Calculated properties

## single chlorine atom on the (111) face of rhodium
r2SCAN+rVV10 results
remark: not checked against measurements; the slab's magnetism may be an artefact
adatom adsorption energy, E_ads = E(slab+atom) − E(slab) − E(atom): -3.766 eV

## single adatom of W on Cu(111) with one quarter of its top-layer sites taken by Cr
RPBE results
remark: the same calculation in r2SCAN+rVV10 missed its lab check on metal adatoms; functionals disagree on its spin; the added element's arrangement is assumed
adatom adsorption energy, E_ads = E(slab+atom) − E(slab) − E(atom): -4.129 eV

## single Ti adatom on 3% biaxially tensile-strained Ru(0001)
r2SCAN+rVV10 results
remark: this method missed its lab check on metal adatoms
adatom adsorption energy, E_ads = E(slab+atom) − E(slab) − E(atom): -6.002 eV

## single bismuth atom on the (0001) face of zirconium
RPBE results
remark: the same calculation in r2SCAN+rVV10 missed its lab check on metal adatoms; the program warned about an electronic state; the slab's magnetism may be an artefact
adatom adsorption energy, E_ads = E(slab+atom) − E(slab) − E(atom): -3.531 eV

## single Au adatom on 1.5% biaxially tensile-strained Ta(110)
PBEsol results
remark: the same calculation in r2SCAN+rVV10 missed its lab check on metal adatoms
adatom adsorption energy, E_ads = E(slab+atom) − E(slab) − E(atom): -4.628 eV

## lone ruthenium atom on platinum (111) carrying 25% of a monolayer of nitrogen
RPBE results
remark: the same calculation in r2SCAN+rVV10 missed its lab check on metal adatoms; the adatom is metastable, as it's lower once it enters or rearranges the surface; the added element's arrangement is assumed
adatom adsorption energy, E_ads = E(slab+atom) − E(slab) − E(atom): -4.392 eV

## single Sb atom adsorbed on clean orthorhombic NiSi(010) (Pnma axes, b shortest)
RPBE results
remark: not checked against measurements; probably depends on the cell's size; the thin slab distorts; the surface is metastable, as it has a lower form
adatom adsorption energy, E_ads = E(slab+atom) − E(slab) − E(atom): -3.180 eV

## one Ga atom adsorbed on Si(111) with each topmost Si atom capped by a single Cl
r2SCAN+rVV10 results
remark: this method missed its lab check on metal adatoms; may depend on the cell and k-mesh
adatom adsorption energy, E_ads = E(slab+atom) − E(slab) − E(atom): -1.504 eV